Computed values

r2SCAN-L gives tetragonal Ni3ZnAl2 in P4/mmm, #123 a DOS within ~0.2 eV of EF of 0.467 states/eV per atom.
WC gives monoclinic In3GaAl2P6 in Pm, #6 a computed maximum gap around the Fermi energy of 1.255 eV and a computed highest occupied to lowest unoccupied eigenvalue gap of 1.255 eV.
DFT-PBEsol predicts that Sr2MgBiP in Cmc21 has a directionally averaged hole effective mass (harmonic mean) of 0.240 m_0, a Voigt–Reuss–Hill shear modulus of 23.27 GPa, a modulus of elasticity (Hill average) of 57.89 GPa, a max. Γ phonon freq. (computed cell) of 281.9 cm⁻¹, an energy relative to the composition-weighted average of Sr2MgBi2 and Sr2MgP2 in their Cmc21 forms of 7.806 meV atom⁻¹ and a Poisson's ratio (Hill) of 0.244.
MACE-MPA-0 (machine-learned potential) predicts that orthorhombic V5Si in Cmmm, #65 has a wavenumber of the lowest-lying optical phonon at the Brillouin zone centre (negative if imaginary) of 119.4 cm⁻¹.
HSE12 predicts that the (010) surface of orthorhombic CsCNSe in Pnma, #62 (15.9 Å film) has a computed energy gap of 4.99 eV.
vdW-DF3-opt1 gives the (100) surface of tetragonal MgHfBi in P4/nmm, #129 (4.3 Å film) a DOS within ~0.2 eV of EF of 1.391 states/eV per atom.
DFT-PBEsol predicts that a neutral Ta vacancy (next to 2 Ti) in TiTa5Pt2 in P-4m2 (32-atom cell) has a DOS within ~0.4 eV of EF of 0.796 states/eV per atom.
DFT (r2SCAN) predicts that Pb_Fe (next to 8 Fe) in cubic Fe11Si5 in Pm-3m, #221 (1 in 22) has a DOS within ~0.4 eV of EF of 0.656 states/eV per atom, a spin polarization near the Fermi level of 10.06 %, a total magnetization of the cell of 23.12 μB and a largest on-site spin moment of 2.937 μB.
DFT (r2SCAN) gives neutral V_Sr in tetragonal Sr2CaPd3Sb4 in P-4m2, #115 (30-atom cell, from the pure elements) an E_form of 3.46 eV.
vdW-DF-cx gives orthorhombic K3RbCd2Cl4Br4 in Amm2, #38 (remark: doubtful: it includes the strain energy of another functional's geometry) an energy relative to the composition-weighted average of Rb2CdCl2Br2 and K2CdCl2Br2 in their I4/mmm forms of 0.642 meV atom⁻¹.
r2SCAN+rVV10 predicts that the (100) surface of monoclinic Co2Ge3O8 in C2/m, #12 (14.3 Å film) has an electron affinity χ of 3.97 eV.
DFT-PBEsol gives the (110) surface of ScV2 in I4/mmm (6.7 Å film) a DOS within ~0.2 eV of EF of 1.610 states/eV per atom.